Task: estimate the GGA-PBE result for substitutional bismuth on the ruthenium site in ZrRuO4 (Cmmm) (on 1 of 4 sublattice sites) (remark: doubtful: the moment doesn't fit the electron count, so bands are partly filled on this k-mesh).
Answer: total magnetic moment per cell 1.69 Bohr magnetons and largest on-site spin moment 1.038 Bohr magnetons

Task: estimate the LDA result for the neutral phosphorus self-interstitial in GaAlPAs (R3m) (supercell size: 28 atoms) (remark: doubtful: the moment doesn't fit the electron count, so bands are partly filled on this k-mesh).
Answer: total magnetic moment per cell 0.740 Bohr magnetons and largest on-site spin moment 0.297 Bohr magnetons

Task: estimate the GGA-PBEsol result for a neutral vacant strontium site in cubic STO (supercell size: 35 atoms) (remark: doubtful: the moment doesn't fit the electron count, so bands are partly filled on this k-mesh).
Answer: total magnetic moment per cell 0.899 Bohr magnetons and largest on-site spin moment 0.047 Bohr magnetons

Q: What does GGA-PBEsol give for substitutional fluorine on the oxygen site (4-fold site) in Mn2V2O7 (manganese pyrovanadate) (C2/m) (on 1 of 21 sublattice sites)?
A: The total magnetic moment per cell is 31 Bohr magnetons and the largest on-site spin moment is 3.722 Bohr magnetons.